Simulation summary

An Al-on-Sn substitution (Al_Sn) in ordered Sn0.125Si0.875 (P21/m) (25% Al substitution) was studied in GGA-PBEsol, where its D(E) averaged from about 0.4 eV below to about 0.4 eV above E_F equals 0.100 states/eV per atom.
A neutral Ti vacancy in TiNb2Al2 (P4/mbm) (30-atom cell) was studied in HSE06, where its D(E) averaged from about 0.4 eV below to about 0.4 eV above E_F equals 0.580 states/eV per atom.
A Hf-on-Zr substitution (Hf_Zr) in CdI2-type zirconium ditelluride (1-in-9 replacement) was studied in rev-vdW-DF2, where its D(E) averaged from about 0.4 eV below to about 0.4 eV above E_F equals 0.342 states/eV per atom.
Within LDA, NbRuAl2 (P4/mmm) is found to have a D(E) averaged from about 0.4 eV below to about 0.4 eV above E_F of 0.570 states/eV per atom.
A neutral Ti vacancy defect (Vac_Ti) in TiRu3O8 (P2/m) (supercell of 48 atoms) was studied in HSE03, where its D(E) averaged from about 0.4 eV below to about 0.4 eV above E_F equals 0.374 states/eV per atom.
Al2MoW4 (R-3m) was studied in LDA, where its D(E) averaged from about 0.4 eV below to about 0.4 eV above E_F equals 0.729 states/eV per atom.
Within LDA, Ba4Zn3Ge (Pmm2) is found to have a D(E) averaged from about 0.4 eV below to about 0.4 eV above E_F of 0.856 states/eV per atom.
A Ga-on-Si substitution (Ga_Si) (next to 1 Hf, 3 Ni, 1 Si and 4 Zr) in Hf2ZrNi2Si3 (C2/m) (16.7% Ga substitution) was studied in TM, where its D(E) averaged from about 0.4 eV below to about 0.4 eV above E_F equals 0.597 states/eV per atom.
TiGa (P-1) was studied in HISS, where its D(E) averaged from about 0.4 eV below to about 0.4 eV above E_F equals 0.541 states/eV per atom.
Within HISS, Cu2NiIn (P4/nmm) is found to have a D(E) averaged from about 0.4 eV below to about 0.4 eV above E_F of 0.281 states/eV per atom.
Within LDA, Ga2BP2Sb (F222) is found to have a D(E) averaged from about 0.4 eV below to about 0.4 eV above E_F of 0.166 states/eV per atom.
Within HSE06, an Al-on-Ge substitution (Al_Ge) (site 3 of 3) in Ca2NbPt3Ge4 (C222) (1-in-12 replacement) is found to have a D(E) averaged from about 0.4 eV below to about 0.4 eV above E_F of 0.364 states/eV per atom.
Within r²SCAN, an In-on-Mg substitution (In_Mg) in MgAlB4 (P6/mmm) (1-in-4 replacement) is found to have a D(E) averaged from about 0.4 eV below to about 0.4 eV above E_F of 0.083 states/eV per atom.
Within LDA, a Sn-on-Ru substitution (Sn_Ru) in ruthenium diboride (RuB2) (Pmmn) (1-in-8 replacement) is found to have a D(E) averaged from about 0.4 eV below to about 0.4 eV above E_F of 0.325 states/eV per atom.
Sr3FeN3 (P63/m) was studied in r²SCAN, where its D(E) averaged from about 0.4 eV below to about 0.4 eV above E_F equals 0.212 states/eV per atom and its largest local magnetic moment (spin contribution) equals 1.786 Bohr magnetons.
Hf3RhCoCuAl3 (P-6) was studied in r²SCAN, where its D(E) averaged from about 0.4 eV below to about 0.4 eV above E_F equals 0.375 states/eV per atom.
A neutral vanadium vacancy defect (Va_V) (12-fold site) in TiVCSi (Pmm2) (supercell of 32 atoms) was studied in r²SCAN (remark: doubtful: the average over energy may be far from the value at the Fermi level itself, and can even change the other way), where its D(E) averaged from about 0.4 eV below to about 0.4 eV above E_F equals 0.609 states/eV per atom.
A neutral Pd vacancy defect (Vac_Pd) in Ta2PdSe6 (C2/m) (supercell of 45 atoms) was studied in vdW-DF-C09, where its D(E) averaged from about 0.4 eV below to about 0.4 eV above E_F equals 0.277 states/eV per atom.
Within r²SCAN, a N-on-S substitution (N_S) (6-fold site) in Ca3Sc3ZnS8 (R-3m) (1-in-16 replacement) is found to have a D(E) averaged from about 0.4 eV below to about 0.4 eV above E_F of 0.158 states/eV per atom.
Mo3VTe2Se6 (Pm) was studied in LDA, where its D(E) averaged from about 0.4 eV below to about 0.4 eV above E_F equals 0.410 states/eV per atom.
Within HISS, neutral interstitial Al (Al_i) in HfPdNiAl (P-3m1) (supercell of 32 atoms) is found to have a D(E) averaged from about 0.4 eV below to about 0.4 eV above E_F of 0.334 states/eV per atom.
Within r²SCAN+rVV10, a Fe-on-Pt substitution (Fe_Pt) in 1T-platinum diselenide (P-3m1) (1-in-9 replacement) is found to have a D(E) averaged from about 0.4 eV below to about 0.4 eV above E_F of 0.212 states/eV per atom, a spin polarisation near the Fermi level of -22.03 %, a total spin moment m_s of the cell of 0.967 Bohr magnetons and a largest local magnetic moment (spin contribution) of 1.240 Bohr magnetons.
Zr2RuZn (P4/mmm) was studied in r²SCAN, where its D(E) averaged from about 0.4 eV below to about 0.4 eV above E_F equals 0.493 states/eV per atom.
Within HISS, a Ta-on-Ti substitution (Ta_Ti) in TiNi3Ge2 (P63/mmc) (1-in-6 replacement) is found to have a D(E) averaged from about 0.4 eV below to about 0.4 eV above E_F of 0.435 states/eV per atom.
The neutral H interstitial (H_i) in La4SnAsS2 (P2/m) (supercell of 32 atoms) was studied in GGA-PBEsol, where its D(E) averaged from about 0.4 eV below to about 0.4 eV above E_F equals 0.370 states/eV per atom.
A neutral Sb vacancy defect (Vac_Sb) (site 2 of 4) in ordered Sb2Se0.5Te2.5 (Imm2) (supercell of 30 atoms) was studied in TASK (remark: doubtful: the cells may differ in a second way, such as a distortion that only some of them made, so their differences needn't come from the stated change), where its D(E) averaged from about 0.4 eV below to about 0.4 eV above E_F equals 0.417 states/eV per atom.
Within HSE06, BaLaTi2O6 (P4/mmm) is found to have a D(E) averaged from about 0.4 eV below to about 0.4 eV above E_F of 0.226 states/eV per atom.
Within HSE06, a neutral Pd vacancy defect (Vac_Pd) in La2Pd2Au3 (C2/m) (supercell of 28 atoms) is found to have a D(E) averaged from about 0.4 eV below to about 0.4 eV above E_F of 0.409 states/eV per atom.
Neutral antisite Hf on the Se sublattice (Hf_Se) (site 3 of 5) in Hf4TaSe10 (P-3m1) (supercell of 45 atoms) was studied in HSE06+D3(BJ), where its D(E) averaged from about 0.4 eV below to about 0.4 eV above E_F equals 0.329 states/eV per atom.
Ti3Sn (Pm-3m) was studied in rMS-RPBEl, where its D(E) averaged from about 0.4 eV below to about 0.4 eV above E_F equals 1.393 states/eV per atom.
Within AM05, Zn substituting for Ni in Mg2Ni3As (R-3m) (1 in 12) is found to have a D(E) averaged from about 0.4 eV below to about 0.4 eV above E_F of 0.501 states/eV per atom.
Ba2Pd6BAs (C2/m) was studied in GGA-PBEsol, where its D(E) averaged from about 0.4 eV below to about 0.4 eV above E_F equals 0.508 states/eV per atom.